Calculated properties

Calculations on a Mg–Li defect pair (Mg_{Ga}–Li_{Ga}) in GaN (charge -1, spin 1, about Cs symmetry, nucleus: N with 3 Ga at 1.96 Å and 1 Li at 2.27 Å, 3.55 Å from the atom with the most spin) with HSE yield a ¹⁴N principal hyperfine coupling constant (smallest in magnitude) of -4.59 MHz, a nitrogen-14 hyperfine interaction tensor eigenvalue with the middle absolute value of -4.79 MHz, a largest-magnitude principal value of the ¹⁴N hyperfine tensor of 48.9 MHz and a core-polarization contribution to the ¹⁴N isotropic hyperfine coupling constant of -18.1 MHz.
Calculations on Zr single atom + V_Te(top) + V_Te(bottom), same column, in free-standing 1H-MoTe2 monolayer with rev-vdW-DF2 on r²SCAN+rVV10 geometries (remark: the same calculation in r2SCAN+rVV10 missed its lab check) yield a transition-state energy relative to the isolated atom, for passage through the sheet of -5.38 eV and a relative energy of the pass-through transition state (zero: adatom on pristine sheet) of -2.98 eV.
Calculations on solute Rh atoms in Hf (P6_3/mmc) with r²SCAN (remark: this method missed its lab check) yield an equilibrium interstitial diffusion activation energy Q, measured from its lowest-energy site of 1.71 eV.
With HSE, we obtain for interstitial N in alpha-Al2O3 (R-3c) (net spin 1 μB at charge +2 and 2 μB at charge +1) (remark: the same atoms are lower as another defect; from an extrapolated curve; such values missed their lab check) a reorganisation energy λ for q = +1, starting at the q = +2 equilibrium geometry of 5.87 eV.
Calculations on Ti on Mg's site next to a vacancy of O in MgO (Fm-3m) (in its lowest form at each charge) with r²SCAN (remark: not checked against measurements) yield a defect relaxation volume in charge state -1 at EF = E_VBM of 8.2 Å3 and a ΔV_rel (q = -1, EF = EC) of -1.6 Å3.
Calculations on the recoil ejection of HfF2 from the surface of fluorinated monoclinic HfO2(-111), with 18.3 F per nm², then modified (O replaced by 2 F: 2.3 per nm²) (outward momentum normal to the surface imparted to the entire HfF2 moiety, attached via 5 Hf–F bonds with its Hf lying 1.52 Å beneath the topmost atom, 1.31 nm² simulation cell, 0 K) with PBEsol on r²SCAN geometries (remark: not checked against measurements) yield an unrelaxed removal energy of neutral HfF2 (all atoms fixed) of 14.78 eV.
With HSE06 ΔSCF, we obtain for a Si atom (bonded to 1 H at 1.69 Å and 4 Si at 2.34 to 2.54 Å; bonded to the added H; 8.0 Å into the Si from the other interface) at interstitial H (charge -1; 8.9 Å into the Si from the interface) in a stack of SiO2 layer on the (001) surface of silicon (remark: atoms' shifts narrowly missed their lab check; one small model of the interface; the frozen core made Si's shifts 12% too large in test molecules) a Si 2p binding energy shift with respect to the average in the interior of defect-free silicon of -0.45 eV.
With rev-vdW-DF2, we obtain for an ordered monolayer of the carboxylic acid C5H10O2 (R-COOH → RCOO* + ½ H2, R = butyl) on unpassivated tetragonal W2N(001) slab with the β-Mo2N structure (3.64 molecules per square nanometre, with 2 in the computational cell) a number of gauche defects in the chains of 0 per cell, a mean molecule–substrate bond count of 2 per molecule and an avg. bond length, adsorbate O to substrate W of 2.11 angstrom.
With RPBE, we obtain for a single In adatom at a close-packed step on the Au(100) surface (remark: the same calculation in r2SCAN+rVV10 missed its lab check on metal adatoms) an E_ads(step foot) relative to the gas-phase atom (negative = exothermic) of -2.644 eV.
With binary-encounter-Bethe (BEB) theory on Hartree-Fock orbitals with an ωB97M-V threshold, we obtain for gaseous Ge(SH)4 (name: tetrakis(sulfanyl)germane) (remark: this method missed its lab check) a peak value of the total electron ionisation cross-section Q_ion of 18.3 Å².
With PBE0-D3(BJ) on r²SCAN+rVV10 geometries, we obtain for the reaction Zr-O + NH3 → Zr-NH2 + H-O of one molecule with one Zr-O bond in non-crystalline Zr2Al2O7 (attack at the Zr of one ZrO7 unit, on a typical 2.02 Å bond whose leaving O is linked to 1 Al and 2 Zr at 106° and 121° to it) (remark: barely checked against measurements; a learned potential made the glass; other bonds change too; probably about 0.2 eV too low, to judge by coupled cluster on molecules; the search is unsure in glasses with a metal; includes the molecule's move from another atom, where it may react more easily; the attacked bond doesn't fully break) an energy barrier relative to the most stable pre-reaction complex at the bond of 0.48 eV.
With r²SCAN+rVV10, we obtain for the band of the Ga-O stretch of O bonded to Al, Ga and In (mixed with the Al-O stretch of O bonded to Al, Ga and In; skeletal bend at In bonded to five O; one mode per cell) at the reacting site after the step O-H* + AlMe3 → O-AlMe2* + CH4 on a-InGaZnO4 (6.9 OH/nm²) (simulation cell of 1.2 nm²) (remark: one small patch, and a learned potential made the glass; the product may have lower forms) a ⟨d⟩ of the stretching bonds of 1.817 angstrom, a Cartesian interatomic force constant along the bond of 15.9 eV/Å² and a weight of the assigned motion in the band of 35 %.
With GGA-PBEsol, we obtain for the band of the Hf-O stretch of O bonded to Hf and Si (mixed with the Hf-O stretch of OH bonded to Hf; one mode per cell) at the reacting site after the step Hf-O-H* + SiH(NMe2)3 → Hf-O-SiH(NMe2)2* + HNMe2 (earlier: HfCl4 binds at O-H and loses Cl as HCl, then H2O replaces the grafted group's Cl with OH, releasing HCl (three times)) on α-cristobalite SiO2(101) with 4.9 single silanols per nm² (1.6 nm² cell) (remark: such values missed their lab check in r2SCAN+rVV10; the product may have lower forms; less sure, as it couples to atoms that were held) a harmonic vibrational frequency of 545 cm-1.
Calculations on a Si dangling bond with N_3 back-bonding and an added S, near the Si3N4/GaN interface on the polar faces (1.0 Å into amorphous Si3N4 from interface 2 (N face, (000-1), of GaN)) with r²SCAN (remark: one site in one model; the site was built around H, so may be tight; a lower structure may be missing; the passivant also bonds to other atoms; its rebonding leaves an atom further out short of a bond; not checked against measurements) yield a binding energy with respect to atomic S (positive = exothermic binding), q = +1 → +1 of 2.59 eV, a binding energy relative to an isolated S atom (positive if bound) with the Fermi level at the valence band maximum of GaN of 2.59 eV and a binding energy relative to an isolated S atom with the Fermi level at midgap of GaN (positive = bound) of 2.59 eV.
With r²SCAN, we obtain for an Y–C defect pair (Y_{Zr}–C_{O}) in ordered Hf0.5Zr0.5O2 (Pc) (ordered alloy, lowest-energy configuration for each charge state) (remark: not checked against measurements) a P_min (q = -1, EF at VBM), lowest principal value of the elastic dipole tensor Pij (P > 0 for expansion) of 5.7 eV, a middle eigenvalue of the elastic dipole tensor, charge state -1, EF at the valence band maximum (positive for lattice expansion) of 10.9 eV and a largest principal elastic dipole component, q = -1, Fermi level referenced to and set at the VBM (positive sign for lattice dilation) of 23.1 eV.
With GGA-PBEsol, we obtain for a vacancy–Hf defect pair (V_{Ga}–Hf_{Ga}) in GaP (in the most stable geometry along its diffusion pathway) (remark: a rival form or path lies close; not checked against measurements) a defect relaxation volume in charge state -2 at EF = E_VBM of -10.8 Å3 and a ΔV_rel (q = -2, EF = EC) of -4.0 Å3.
With r²SCAN+rVV10//rev-vdW-DF2, we obtain for HCHO(ad) → HCO(ad) + H(ad) on EtCp/Rh(111) (EtCp precoverage 1.9 × 10¹⁴ cm⁻²) (A = 1.57 nm²) (remark: the same calculation in rev-vdW-DF2 missed its lab check on clean surfaces' barriers; the slab's lower magnetic state isn't used; the clean surface's cell may differ in width) a ΔEa,app (covered − clean), with gas-phase reference states of 0.08 eV.
With r²SCAN, we obtain for TaN (P-62m) (ε phase, (01-10)[2-1-10] shear, other stress components relaxed) (remark: not checked against measurements) a critical engineering shear strain at the stress peak of 25.6 %.
Calculations on an O atom (of a hydroxyl; neighbours Ga at 1.86 Å (which has 4 O), In at 2.11 Å (6 O); H at 1.001 Å; 1.0 Å from the defect) at interstitial H (charge -1; as a hydroxyl; nearest metals Ga at 2.2 Å, Ga at 2.3 Å, In at 2.7 Å, Ga at 3.3 Å and Ga at 3.6 Å) in amorphous In-Ga oxide (In:Ga = 1:5) with LAK on r²SCAN geometries (remark: such values missed their lab check; a learned potential made the glass; the structure isn't a minimum in HSE06; it may ionize in a larger cell; metals trap two of the electrons, and in HSE06 such forms are almost never as stable as charge +1; the sign means little, as η is near 1) yield a ¹⁷O quadrupole coupling C_Q (eQV_zz/h) of -5.38 MHz and a ηQ of 0.91.
With HSE06//r²SCAN+rVV10, we obtain for the reaction NH3(g) → N(surface) + 3/2 H2(g) on N adsorbed on clean Si(100)-p(2×2) with tilted dimers, 6.8 atoms/nm² (cell area 1.18 nm²) (remark: r2SCAN+rVV10 missed its lab check on metals; a rebuilt layer, which a real surface needn't reach) a mean ΔE_rxn from zero up to this coverage of -0.09 eV.
Calculations on Cl_i at the 1/2⟨110⟩ 60° dislocation in Pt (Fm-3m) (dislocation with b = 1/2⟨110⟩ lying along ⟨110⟩ in the (111) slip plane, defect–image distance 8.3 Å along the line) with GGA-PBEsol (remark: the same calculation in r2SCAN missed its lab check in other metals) yield a defect–dislocation interaction energy, with attraction counted as positive of 4.08 eV.
With r²SCAN-D4/SMD//B3LYP-D4, we obtain for the aqueous oxidation of the Si-Si bond of SiH(OH)2-SiH3 (a cluster model of silicon) by H2O2 with HCl (3 further explicit waters, etchant at 1 mol/L, its parts already together, multistep oxidation) (remark: this method missed its lab check) a G_rel of the reactant complex (RC) at 25 °C, with the infinitely separated reactants set to zero of 3.4 kJ/mol, a ΔG(separated reactants → TS1) for Si-O formation with 2 H transfers at 25 °C of 46.8 kJ/mol, a Gibbs free energy of the intermediate (adduct) relative to the separated reactants at 25 °C of 33.9 kJ/mol, a TS2 free energy relative to the sum of the isolated reactants (Si-O forms as Si-Si and O-O break with H transfer, T = 25 °C) of 43.5 kJ/mol and a Gibbs free energy of the product complex relative to the separated reactants at 25 °C of -541.4 kJ/mol.
With HSE06 on r²SCAN geometries, we obtain for an O atom (of a hydroxyl; neighbours Zn at 2.06 Å (which has 4 O), Zn at 2.18 Å (4 O), In at 2.35 Å (6 O); H at 0.969 Å; 0.97 Å from the defect) at an O vacancy holding two H (charge +2; as one H on metal and a hydroxyl; the missing O was bonded to 3 In and 1 Zn; nearest metals In at 2.1 Å, In at 2.3 Å, Zn at 2.3 Å, In at 2.6 Å and Ga at 3.3 Å) in amorphous In-Ga-Zn oxide (In:Ga:Zn = 4:1:1) (remark: such values missed their lab check; a learned potential made the glass) a ¹⁷O quadrupole coupling C_Q (eQV_zz/h) of -6.11 MHz and a ηQ of 0.02.
With HSE06 on r²SCAN+rVV10 geometries, we obtain for the antipolar Pbca phase of Hf0.5Zr0.5O2 with Ga and P substituted on 3.12% and 3.12% of the cation sites, respectively (cell and ions relaxed to zero stress, single Hf15Zr15GaPO64 SQS cell) (remark: not checked against measurements) an E_HOMO − E_HOMO(polar Pca2_1 phase), anion-aligned of -0.03 eV and an E_CBM − E_CBM(polar Pca21 phase), aligned at the anions of -0.13 eV.